Computed values

zinc-blende Al0.67Sc0.33N doped with 6.25% Ca on the cation sublattice and compensated by 2.08% vacancies on the N sublattice, stress-free, Al29Sc16Ca3N47 SQS supercell, one configuration; r²SCAN+rVV10 (remark: not checked against measurements); ΔE relative to wurtzite: 138.6 meV per formula unit
CuAl2 (space group No. 140), diffusion of interstitial Cl, in the direction of most rapid transport, [001]; r²SCAN + harmonic transition-state theory (remark: not checked against measurements; most of the impurity would be trapped at vacancies, so a measured diffusivity would be lower); log₁₀ D (D in m²/s) at 100 °C: -21.8; log₁₀ D (D in m²/s) at 400 °C: -14.9; log₁₀ D (D in m²/s) at 800 °C: -11.7; apparent activation energy of the diffusion coefficient at 400 °C: 1.15 eV; log10 of the diffusion pre-exponential factor D0 (m²/s) at 400 °C: -6.3
amorphous Al2O3 surface bearing 7.2 OH groups per nm², isopropoxodimethylaluminium adsorbed on a full inhibitor layer of (dimethylamino)trimethylsilane (bound by SiMe3(NMe2) + H* → SiC3H9* + C2H7N; 2.7 per nm²), less one molecule per cell,, 1.11 nm² supercell; r²SCAN+rVV10 (remark: not checked against measurements; one patch of a glass that a learned potential made; the slab has a lower form); molecular adsorption energy (negative if bound): -2.40 eV
S⁺ fragment ion production via e⁻ + MoOS2 → MoOS + S⁺ + 2e⁻ in the gas phase; B2GP-PLYP-D3(BJ)//ωB97X-D3(BJ) (remark: not checked against measurements); 0 K thermochemical limit for the reaction: 14.84 eV
electron ionization of gaseous GeF(OH)3 with neutral loss of GeF(OH)2 to leave OH⁺ and 2 free electrons; B2GP-PLYP-D3(BJ)//ωB97X-D3(BJ) (remark: not checked against measurements); 0 K thermochemical limit for the reaction: 17.38 eV
sublimation Al2(C5H10N)2H4(s) → Al2(C5H10N)2H4(g) (C5H10N has SMILES C1CC[N-]CC1), molecular crystal, SG P21/c, 2 f.u./primitive cell; rev-vdW-DF2 (remark: this method missed its lab check on differences between like compounds); zero-point energy difference (gas − solid): -3.1 kJ mol⁻¹
amorphous InGaZnO4 (cooled at 3 K/ps), O atom (bonded to 3 In and 1 Ga at 1.92 to 2.42 Å), defect-free, quenched sample 7; HSE06 on r²SCAN geometries (remark: such values missed their lab check; a learned potential made the glass); nuclear quadrupole coupling constant C_Q of ¹⁷O: -3.07 MHz
reaction [Hf(OH)4(H2O)2] + H3PO4 ⇌ [Hf(HPO4)(OH)2(H2O)3] + H2O in aqueous solution, ligand, in any protonation state: phosphate; PBE0-D3(BJ)/SMD//B3LYP-D4 with 12 explicit outer waters (remark: not checked against measurements, and ωB97M-V/SMD's mean absolute error on binding constants is 1.8 log units); log Keq at 25 °C: 6.8
one added water molecule (whole or as two hydroxyls) in amorphous In-Ga-Zn oxide (In:Ga:Zn = 2:3:1), charge 0, as two hydroxyls, with O bonded to Ga at 2.08 Å, In at 2.20 Å, In at 2.36 Å, and O bonded to In at 2.11 Å, In at 2.22 Å; r²SCAN (remark: a learned potential made the glass); highest harmonic wavenumber of the defect with the host atoms frozen: 3439 cm^-1; mean q_Bader of that O: -1.27 e
wurtzite AlN with Y on 8.33% of the cation sites, with the dopants filling whole columns along c, stress-free, Al44Y4N48 cell; HSE (remark: the same calculation in r2SCAN+rVV10 missed its lab check); high-frequency dielectric constant perpendicular to the c axis: 4.37; ε∞ (E ∥ c): 4.46
MoOI* on O-precovered Mo(110), 10.7 O nm⁻², surface cell area 1.12 nm²; rev-vdW-DF2 (remark: the layer rearranges into a higher form than its reference, and a lower one may exist; the layer has a lower arrangement that the search missed); net Bader charge of the adsorbate: -0.78 e; adsorption-induced work function change: -0.46 eV; wavenumber of the stiffest harmonic adsorbate mode: 534 cm^-1
Gd-doped wurtzite GaN with Gd on 50% of cation sites, stress-free, Ga24Gd24N48 SQS supercell, one configuration; HSE (remark: this method missed its lab check; 4f levels left out); computed band gap (counting any defect levels): 2.77 eV